Simulation summary

Ho2TcH6 (space group Fm-3m) was studied in r2SCAN (remark: 4f moments left out), where its net magnetic moment equals 0.04 μB/atom.

the (010) Al9Sb7Te3 surface (space group Cm, No. 8) was studied in r²SCAN+rVV10, where its ionization energy equals 4.66 eV.

Within r2SCAN, Ga2SiAs (space group P-4m2, No. 115) is found to have a root-mean-square Fermi velocity of 7.63 10⁵ m/s, a plasma frequency along a of 4.96 eV, a plasma frequency along b of 4.96 eV and a plasma frequency along c of 3.50 eV.

Within r2SCAN, OsIr2ZnGa2Ge2 (space group Pnn2) is found to have a density of 12.78 g/cm³, an energy above competing phases of 51 meV/atom and a cohesive energy of 4.94 eV/atom.

MgAc2O4 (space group I4/mmm, No. 139) was studied in r2SCAN, where its static dielectric constant equals 35.3.

ScHO (space group P21/c, No. 14) was studied in HSE06, where its lattice thermal conductivity along a at 300 K by the Boltzmann equation in HSE06 equals 18.27 W/(m K), its lattice thermal conductivity along b at 300 K by the Boltzmann equation in HSE06 equals 28.75 W/(m K), its lattice thermal conductivity along c at 300 K by the Boltzmann equation in HSE06 equals 36.06 W/(m K), its free path beyond which half of the heat is carried at 300 K by the Boltzmann equation in HSE06 equals 68.9 nm, its mean lattice thermal conductivity with one isotope of each element at 300 K by the Boltzmann equation in HSE06 equals 28.18 W/(m K) and its share of the heat-carrying phonons' scattering that is by four-phonon collisions at 300 K by the Boltzmann equation in HSE06 equals 3.5 %.

NiYO3 (space group P21/c, No. 14) was studied in r²SCAN+U, where its bulk modulus equals 191 GPa.

Within HSE06, HfAl10Tl8Cs2Ge9O40 (space group P-4, No. 81) is found to have an electronic permittivity of 2.68, a lowest optical vibration at Γ of 15 cm⁻¹ and a highest vibration at Γ, with the longitudinal shift of 969 cm⁻¹.

BeCd3Se4 (space group P-43m, No. 215) was studied in r²SCAN+rVV10, where its net magnetic moment equals 0.00 μB/atom.

Within Boltzmann equation in r²SCAN+U, with Pb's mass set to 137.3, Cu2PbO2 (space group C2/c, No. 15) (temperature: 300, mass of: Pb, mass: 137.3) is found to have a share of the lattice thermal conductivity that is tunnelling between modes at 300 K by the Boltzmann equation in r2SCAN+U, with one element's mass changed of 6.09 %, a share of the heat-carrying phonons' scattering that is by four-phonon collisions at 300 K by the Boltzmann equation in r2SCAN+U, with one element's mass changed of 22.5 %, a free path beyond which half of the heat is carried at 300 K by the Boltzmann equation in r2SCAN+U, with one element's mass changed of 14.1 nm, a lattice thermal conductivity along a at 300 K by the Boltzmann equation in r2SCAN+U, with one element's mass changed of 3.59 W/(m K), a lattice thermal conductivity along b at 300 K by the Boltzmann equation in r2SCAN+U, with one element's mass changed of 2.61 W/(m K) and a lattice thermal conductivity along c at 300 K by the Boltzmann equation in r2SCAN+U, with one element's mass changed of 2.77 W/(m K).

Within Boltzmann transport with scattering in proportion to the density of states (r²SCAN's bands fitted to HSE06's, with spin-orbit coupling), Ga5KTe8 (space group P2, No. 3) (temperature: 600, bands: hse06, doping: 19) is found to have a Seebeck coefficient with 10¹⁹ electrons per cm³ at 600 K, with scattering in proportion to the density of states of -139 μV/K and a Seebeck coefficient with 10¹⁹ holes per cm³ at 600 K, with scattering in proportion to the density of states of 431 μV/K.

Mg3H4O (space group R-3m, No. 166) was studied in r²SCAN+rVV10, where its formation energy equals -0.91 eV/atom.

AlIn2Cu3O6 (space group C2/m, No. 12) was studied in r2SCAN, where its formation energy equals -1.62 eV/atom.

Si4ON4 (space group Pmc21, No. 26) was studied in r2SCAN, where its bulk modulus equals 186 GPa.

Within HSE06 with spin-orbit coupling where it matters, at 300 K, ordered MgSe0.5S0.5 (space group R-3m, No. 166) is found to have a density-of-states mass of the electrons in HSE06 of 1.66 mₑ.

PdAs2Te2 (space group R-3m, No. 166) was studied in rev-vdW-DF2, where its density equals 7.21 g/cm³, its energy above competing phases equals 32 meV/atom and its states at Fermi level equals 0.42 per eV per atom.